compound, system, functional, remark, result
gaseous InMe2(PH3), name: dimethyl(phosphine)indium, ωB97M-V//ωB97X-D3(BJ), -, In 5p weight in the excess-electron MO of the fragmented anion 35 %; In 5s weight in the excess-electron MO of the fragmented anion 32 %; C 2p weight in the excess-electron MO of the fragmented anion 19 %; H 1s weight in the excess-electron MO of the fragmented anion 5 %; C 2s weight in the excess-electron MO of the fragmented anion 4 %; excess-electron MO character beyond the occupied free-atom AO shells in the dissociated anion 6 %
gaseous InH3(PMe3), name: trihydrido(trimethylphosphine)indium, ωB97M-V//ωB97X-D3(BJ), the ion is at best metastable, In 5p weight in the excess-electron MO of the fragmented anion 74 %; In 5s weight in the excess-electron MO of the fragmented anion 13 %; H 1s weight in the excess-electron MO of the fragmented anion 10 %; rms radius of the added electron's orbital after fragmentation of the anion 2.2 Å
gaseous InH2(OH2), name: aquadihydridoindium, ωB97M-V//ωB97X-D3(BJ), -, In 5p weight in the excess-electron MO of the fragmented anion 48 %; In 5s weight in the excess-electron MO of the fragmented anion 28 %; H 1s weight in the excess-electron MO of the fragmented anion 20 %; rms radius of the added electron's orbital after fragmentation of the anion 2.1 Å
gaseous InCl(NH3), name: amminechloroindium, ωB97M-V//ωB97X-D3(BJ), -, In 5p weight in the excess-electron MO of the fragmented anion 93 %; rms radius of the added electron's orbital after fragmentation of the anion 2.6 Å